Computed values

crystal & system & theory & remark & result \\
\hline
bare TiN(100) & bis(ethylcyclopentadienyl)ruthenium adsorbed on a full inhibitor layer of butylphosphonic acid (bound by BuPO3H2 → PC4H10O3* + ½ H2; 5.6 per nm²), less one molecule per cell,, 1.78 nm² cell, gas at 10 Pa & transition-state theory on r²SCAN+rVV10 & not checked against measurements; with estimated vibrations & log10 θ_mol,eq (fractional, non-reactive) at 250 °C -9.1 \\
α-cristobalite SiO2(101) slab with single (Q3) silanols at a coverage of 4.9 nm⁻² & B atom (in BClH2N; bonded to N and Cl, and to O of the surface) of the adsorbed product of the step O-BCl2* + NH3 → O-BCl(NH2)* + HCl (earlier: BCl3 binds at O-H and loses Cl as HCl), adsorbed at an areal density of 0.61/nm² & HSE06 ΔSCF on r²SCAN+rVV10 geometries & its lab check passed, but had no case like this; the product may have lower forms & B 1s BE (vs. E_vac of the adsorbate-free surface, one-point calibration to experiment) 198.42 eV \\
non-crystalline In2O3 & In atom (with a share of the trapped electrons; neighbours O at 2.06, 2.06 and 2.09 Å; nearest metal In at 3.23 Å; 2.96 Å from the defect) at interstitial H (charge -1; as a hydroxyl; nearest metals In at 2.6 Å, In at 2.6 Å, In at 2.8 Å, In at 2.9 Å and In at 3.0 Å) & r²SCAN ΔSCF & not checked against measurements; a learned potential made the glass; it may ionize in a larger cell; metals trap two of the electrons, and in HSE06 such forms are almost never as stable as charge +1; includes a lasting rearrangement of the glass; without the cell's charged background, about 0.2 eV higher per unit of positive charge & In 3d binding energy relative to the average for indium in the defect-free film -0.74 eV \\
interstitial H near the interface of nitrided SiO2 on 4H-SiC(11-20) & 3.8 Å into the 4H-SiC from interface 2, bonded to 1 C + 1 Si at charge +1, bonded to 3 Si at charge -1, Fermi level at the VBM of 4H-SiC, against H2 molecules & DFT (r2SCAN) & one site in one model; not checked against measurements & defect formation energy in charge state +1 0.98 eV; defect formation energy in charge state 0 2.97 eV; defect formation energy in charge state -1 3.77 eV \\